Th2NAsO in P3m1, +1% biaxial strain in the (0001) plane by HSE06 -> calculated band gap 1.61 eV
trigonal Sc₂InN₃ in P3̄m1, trigonal, under 8 GPa pressure by evGW0@PBEsol -> calculated band gap 2.25 eV
V3Mo2 in R-3m, -2.25% uniaxial strain along [0001], other dimensions held by HSE06 -> calculated band gap 0.00 eV
monoclinic BaSrHf₃O₈ in Cm, monoclinic by r2SCAN+D3(BJ) -> calculated band gap 4.75 eV
tetragonal K₂SeI₄ in I4/mmm, tetragonal, +2.25% shear deformation between [001] and [110] by DD-r2SCANH -> calculated band gap 3.11 eV
K3LaBr6 in C2/m by rev-vdW-DF2 -> calculated band gap 4.18 eV
Sn3Se4 in Pbam, on the lattice of Pb3Se4 by optB88-vdW -> calculated band gap 0.00 eV
CaCd2Sb2 in P-3m1, at 6 GPa by M06-HF -> calculated band gap 5.33 eV
rhombohedral V₂Pd₂C in R3̄m, rhombohedral by optB86b-vdW -> calculated band gap 0.00 eV
rhombohedral ordered Si₀.₅Ge₀.₅ in R3̄m, rhombohedral by WC -> calculated band gap 0.25 eV; vs measured: Si0.5Ge0.5 (alloy, amorphous): optical gap 1.43 eV (film, hydrogenated a-Si,Ge:H, about 50 at.% Ge, magnetron sputtered, Tauc plot)
rhombohedral HgGa₄As₄S in R3m, rhombohedral by mTASK -> calculated band gap 1.24 eV
LaYNi2 in Pm by LAK -> calculated band gap 0.00 eV
monoclinic KMgCuSe₂ in P2/c, monoclinic, under 2 GPa pressure by HSE06 -> calculated band gap 3.16 eV
CuInTe2 in R3m by HSE06 -> calculated band gap 0.00 eV; vs measured: CuInTe2 (I-42d): band gap 0.97 eV (single crystal, 300 K, direct, n-type, In-annealed, optical absorption)
orthorhombic La₃In₂ in Immm, orthorhombic, biaxial ε∥ = -2.4%, (010) plane by WC -> calculated band gap 0.00 eV
monoclinic H₄SnP₂F₂ in C2/m, monoclinic by r2SCAN+D3(BJ) -> calculated band gap 1.61 eV
tetragonal LaCuGa₆ in P4/mmm, tetragonal by HSE03 -> calculated band gap 0.00 eV
orthorhombic InTaO₄ in Cmmm, orthorhombic, biaxial ε∥ = +4.5%, (001) plane by DD-RSH-CAM -> calculated band gap 4.68 eV
orthorhombic HfRhNiCu in Pmmm, orthorhombic, biaxial ε∥ = -1.6%, (001) plane by GAM -> calculated band gap 0.00 eV
rhombohedral CuSc₂O in R3m, rhombohedral, biaxial ε∥ = -1.5%, (0001) plane by HSE06 -> calculated band gap 0.00 eV
orthorhombic AlB₃P₂Sb₂ in Cmm2, orthorhombic by HSE06 (remark: doubtful) -> calculated band gap 0.36 eV
rhombohedral Hf₂ZrCN in R3m, rhombohedral by HSE06 -> calculated band gap 0.00 eV
tetragonal MnSe in I4̄m2, tetragonal by HSE06 -> calculated band gap 3.12 eV; vs measured: MnSe (NaCl type, Fm-3m): band gap 2.5 eV
orthorhombic CoPdSi₂ in Pmc2₁, orthorhombic by HISS -> calculated band gap 0.00 eV